Computed values

Formula; Space group; Method; Remark; Result
BaAl₂Te₄; I422; r2SCAN+rVV10; -; "ρ_calc 4.74 g cm⁻³; decomposition energy (negative if stable) 9 meV/atom; cohesive energy 3.87 eV per atom"
Zr₂Te₃; R3m; r2SCAN+D4; the magnetic order is undecided; "largest atom-resolved magnetic moment 0.39 μ_B; spontaneous magnetization 0.13 T; abs(P(EF)) 34 %; energy of the lowest non-ferromagnetic order relative to the ferromagnetic state 1 meV per magnetic atom"
TiZn₂; Fd-3m; DFT-r2SCAN; -; ΔEf -0.29 eV per atom
SrTlIn; P6₃mc; r2SCAN, for the best-conducting or the mean polarisation; -; energy of the lowest-lying plasmon mode for the most conducting or the mean polarization 10.14 eV
PtAg3; Pm-3m; DFT-r2SCAN; -; "ρ_calc 12.95 g cm⁻³; decomposition energy (negative if stable) 27 meV/atom; cohesive energy 3.59 eV per atom; density of states at the Fermi energy 0.30 per eV per atom"
NiRhBi₆; Pmc2₁; r2SCAN+rVV10, from the Fermi surface; -; mean plasma frequency 3.40 eV
Ca₂RhH₆; Fm-3m; phonons alone in r2SCAN, at 300 K; -; electron λ_mfp (300 K, r2SCAN) 18.3 nm
Li₃PH(BH₄); Cm; G0W0 with spin-orbit coupling; -; calculated band gap Eg 3.96 eV